First-principles data

intermetallic TaPd4Au3 in C2/m, No. 12 was studied in DFT-r2SCAN, where its states at the Fermi level equals 0.49 per eV per atom.
intermetallic V6Cr2Ga in C2/m, No. 12 was studied in DFT-r2SCAN, where its states at the Fermi level equals 0.88 per eV per atom.
La2Pt3ZnGe4 (lanthanum platinum zinc germanide) in P-4m2, No. 115 was studied in DFT-r2SCAN, where its states at the Fermi level equals 0.36 per eV per atom.
V3F10 (vanadium fluoride) in Pmma, No. 51 was studied in r2SCAN+U, where its states at the Fermi level equals 0.26 per eV per atom.